formula; system; method; remark; binding energy (positive if bound) relative to interstitial H 5.3 Å into the amorphous In3GaZn2O8 (Fermi level at the VBM of amorphous In3GaZn2O8) [eV]; binding energy (positive if bound) relative to interstitial H 5.3 Å into the amorphous In3GaZn2O8 (Fermi level at mid-gap of amorphous In3GaZn2O8) [eV]; binding energy (positive if bound) relative to interstitial H 5.3 Å into the amorphous In3GaZn2O8 (Fermi level at the CBM of amorphous In3GaZn2O8) [eV]
O vacancy with added H near the amorphous Al2O3/amorphous In3GaZn2O8 interface; in the amorphous In3GaZn2O8, 6.7 Å away from interface 2; DFT (r2SCAN); "one site in one model; the defect moves or rebonds away from this site; a lower structure may be missing; the passivant doesn't stay bonded at the defect; includes a wider rearrangement of the stack; not checked against measurements"; -0.99; -0.99; -0.99